Computed values

| crystal | symmetry | case | method | remark | result |
|---|---|---|---|---|---|
| HfZrTi₂P₂ (hafnium zirconium titanium phosphide) | I4mm | - | r2SCAN, for the best-conducting or the mean polarisation | above a zero of ε1 at 1.36 eV that is too damped to count | first plasmon energy E_p (best-conducting or mean polarisation) 19.53 eV |
| Ba₂Sr₃CaMg₂Si₄O₁₆ | P3m1 | - | DFT (r2SCAN) | - | G 66 GPa; tensile modulus 165 GPa |
| SrAgSF | P4/nmm | - | hybrid DFT (HSE06) | - | calculated band gap 2.28 eV |
| Tb3Au3Ga8 | Immm | (123) surface | DFT (r2SCAN) | - | workfunction 4.23 eV |
| KAlSiO₄ | P31c | - | G0W0@r2SCAN | - | smallest direct bandgap in single-shot GW (G₀W₀) with spin–orbit effects 8.03 eV; calculated E_g,dir − E_g (G0W0+SOC) 0.00 eV |
| Ag₃Pb intermetallic | I4/mmm | - | Meep, on r2SCAN | - | polarization contrast ratio of the wire grid at a wavelength of 193 nm 7.6 dB; WGP transmittance T at λ = 193 nm 21 % |
| Fe₉ZnGe₂ (iron zinc germanide) | P4/mmm | - | DFT (r2SCAN) | - | net spin moment 1.85 μ_B/atom |
| Sc₆Ir₂O (scandium iridium oxide) | P2₁/c | - | DFT (r2SCAN) | - | Drude plasma frequency calculated with r2SCAN 1.71 eV; 300 K resistivity of 8-nm-wide square nanowires calculated with the r²SCAN functional 230.1 μΩ-cm; phonon-limited resistivity at 77 K from the Ziman formula (r2SCAN) 41.21 μΩ-cm; τ_Drude (300 K, r2SCAN) 7.4 fs; phonon-limited TCR at 300 K 0.357 % per K; ratio of the largest to the smallest principal resistivity calculated with r2SCAN 1.46 |